{"compound": "ordered NaCl0.8Br0.2", "space_group": "R-3m, No. 166", "system": "(0001) in-plane biaxial strain of -2.4%", "method": "PBEsol", "me* [m_e]": 0.37}
{"compound": "3R-MoS2", "space_group": "R3m, No. 160", "method": "r²SCAN", "me* [m_e]": 0.61, "lab value": "MoS2 (P63/mmc): electron mass 0.85 m_e (approximate, electron-doped surface layer, density of order 1e13 cm-2, ARPES)"}
{"compound": "ScGaAlN3", "space_group": "I4mm, No. 107", "system": "(001) in-plane biaxial strain of -3%", "method": "revPBE", "me* [m_e]": 0.24}
{"compound": "ScYO3", "space_group": "R32, No. 155", "method": "r²SCAN", "remark": "doubtful", "me* [m_e]": 2.53}
{"compound": "ordered Mg0.8Zn0.2O", "space_group": "R-3m, No. 166", "method": "vdW-DF-cx", "me* [m_e]": 0.35}
{"compound": "Mo2SSe3", "space_group": "Pmn21", "system": "-2.4% biaxial strain in the (001) plane, other dimensions held", "method": "GFN1-xTB (tight binding)", "remark": "doubtful: it relaxed to a cell whose proportions differ from the given one's by over 8%", "me* [m_e]": 0.86}
{"compound": "Mg2LaTaO6", "space_group": "R-3, No. 148", "system": "(0001) in-plane biaxial strain of -2%", "method": "PBEsol", "me* [m_e]": 1.37}
{"compound": "ordered Hf0.25Ti0.75O2", "space_group": "C222, No. 21", "system": "[010] axis strained uniaxially by -1.2%", "method": "GFN1-xTB (tight binding)", "remark": "doubtful", "me* [m_e]": 1.18}
{"compound": "γ-MgH2", "space_group": "Pbcn, No. 60", "system": "(001) in-plane biaxial strain of +1%", "method": "TPSS", "remark": "doubtful", "me* [m_e]": 0.42}
{"compound": "In2AlPAs2", "space_group": "P3m1, No. 156", "method": "r²SCAN", "me* [m_e]": 0.08}
{"compound": "Si2P2O", "space_group": "Cmc2_1, No. 36", "system": "(001) in-plane biaxial strain of +2%", "method": "PBE+D4", "remark": "doubtful: the k-points may have missed a band edge, or a crossing of bands", "me* [m_e]": 0.41}
{"compound": "SnS2", "space_group": "I4/m, No. 87", "method": "GLLB-SC", "me* [m_e]": 0.21}